Crystal; Symmetry; Case; Theory; Remark; Result
gupeiite (Fe3Si); -; (110) surface, 5.9-Å-thick slab; GGA-PBE; -; γ_surf 2.24 J m-2
orthorhombic Ba2O4Si; Pnma, orthorhombic; -; GGA-PBEsol; -; "calculated largest E_g near the Fermi energy 4.850 eV; calculated HOMO-LUMO gap 4.850 eV"
Bi3SbSTe5; P1; neutral O interstitial, 30-atom cell; PBE+D3(BJ); -; largest displacement of a host atom 0.542 Å
monoclinic AsGa2P; Cm, monoclinic; (010) surface, 17.6-Å-thick slab; PBE+D3(BJ); doubtful: it includes the strain energy of another functional's geometry; γ_surf 0.84 J m-2
Pt6TiSi2; P3; Sb substituting for Si (site 1 of 2), 1 in 6; GGA-PBEsol; -; DOS near E_F (about ±0.4 eV) 0.289 states/eV per atom
rhombohedral K4P2Zn; R-3m, rhombohedral; selenium replacing phosphorus, 1 of 8 replaced; HSE; doubtful; net spin magnetisation per cell 1 Bohr magnetons
tetragonal Au3Pt5; I4/mmm, tetragonal; palladium replacing gold (next to 4 Au and 8 Pt), 1 of 12 replaced; RPBE; -; DOS near E_F (about ±0.4 eV) 0.962 states/eV per atom
rhombohedral Mg3O4Zn; R-3m, rhombohedral; neutral antisite magnesium on the zinc sublattice, 32-atom supercell, referenced to the pure elements; MACE-MPA-0 (machine-learned potential); -; E_form -2.85 eV
2H-AlN; -; neutral aluminum monovacancy, Al-rich environment, 48 atoms per supercell; GGA-PBEsol; -; E_form 9.62 eV
trigonal CN2Ti3; P-3m1, trigonal; -; SevenNet-l3i5 (machine-learned potential); -; average volume per atom 9.8 Å^3/atom
Hf2TiSe6; P-3m1; neutral Se vacancy (site 2 of 3), 36-atom cell, from the pure elements; PBE+D3(BJ); -; E_form 2.75 eV
cubic Bi3Sr4; I-43d, cubic; germanium replacing bismuth, 16.7% Ge doping; GGA-PBE; doubtful; DOS near E_F (about ±0.4 eV) 0.659 states/eV per atom
monoclinic Ge2Si2TiV; C2, monoclinic; (100) surface, 6.2-Å-thick slab; LDA; -; E_vac − E_F 4.51 eV
InSbTe3; R3m; sheet, 1 layer; PBEsol+D3(BJ); doubtful; ionization potential 5.21 eV
orthorhombic Ge2O6Ti; C222, orthorhombic; -; r²SCAN; -; "ρ 3.016 g/cm^3; average nearest-neighbor distance 1.744 Å; lattice constant a 5.409 Å; lattice parameter b 9.727 Å; c 6.051 Å; average distance between Ti and its 4 nearest neighbours 1.802 Å"
Pb3ZrSn2O9; Amm2; -; MACE-MPA-0 (machine-learned potential); -; Γ-point frequency of the computational cell's topmost phonon branch 707.5 cm⁻¹
trigonal CaSb2Zn2; P-3m1, trigonal; indium replacing zinc, 1 of 12 replaced; revPBE; doubtful: it includes the strain energy of another functional's geometry; ΔE_sub 0.65 eV
trigonal AsGa3Sb2; P3m1, trigonal; (11-20) surface, 6.4-Å-thick slab; GGA-PBE; -; calculated minimum direct energy gap 0.543 eV
CoNiSn4; P4/mmm; Ag substituting for Ni, 1 in 4; r²SCAN; doubtful: it includes the strain energy of another functional's geometry; ΔE_sub 1.23 eV
TiVMnFe; P4mm; (110) surface, 4.1 Å film; GGA-PBEsol; doubtful; calculated band gap 0.00 eV
trigonal Cd3Se2Te4Zn3; P3m1, trigonal; -; HSE06@PBE; -; "calculated largest E_g near the Fermi energy 0.996 eV; calculated HOMO-LUMO gap 0.996 eV"
NbSi3C4; P3m1; neutral Si vacancy (site 1 of 3), 32-atom cell; optB88-vdW; -; DOS near E_F (about ±0.4 eV) 0.298 states/eV per atom
LaTi3Si4; Pm; neutral Si vacancy (site 2 of 4), 32-atom cell, from the pure elements; r²SCAN; doubtful: it includes the strain energy of another functional's geometry; E_form 0.47 eV
monoclinic Mo3S8W; Cm, monoclinic; -; PBE+D3(BJ); -; m_e* 0.65 m0